Calculated properties

1. ReFe₃, (0001)-oriented film, about 10 Å thick ({0001} on the underlying hexagonal axes), with Ru for the outermost Fe: r²SCAN (remark: doubtful) WF 5.26 eV
2. NiIr (space group No. 123): SevenNet-0 (machine-learned potential) formation energy 0.03 eV/atom
3. NbS₂I₂, Te atom occupying an I lattice site in a sheet, 25% Te: MS2 E_vac − E_VBM 5.57 eV
4. CsKPdF₆ (space group No. 216): GGA-PBEsol me* 2.64 m_0
5. CoNi2Si6 (space group I4/mmm), (100) surface, 3.8 Å film: GGA-PBEsol average nearest-neighbour interatomic distance 2.283 Å, geometric slab thickness excluding atomic radii 2.054 Å, shortest interatomic contact 2.262 Å
6. PbSbAsO₆ (space group No. 149), (112̄0) face, 10.4 Å film: PET-MAD-S 1.6 (machine-learned potential) E_surf 0.92 J/m^2
7. AuInSn₂, (110)-oriented film, about 7 Å thick (on the ordered crystal's own axes), with Cu for the outermost In: WC (remark: doubtful) D(E) averaged from about 0.2 eV below to about 0.2 eV above EF 0.532 states/eV per atom
8. HfSiO4 (space group I41/amd): r2SCAN+rVV10 calculated largest energy gap near the Fermi level 6.043 eV, calculated gap between the highest occupied and lowest unoccupied levels 6.043 eV; vs lab value: HfSiO4 (amorphous): band gap 6.0 eV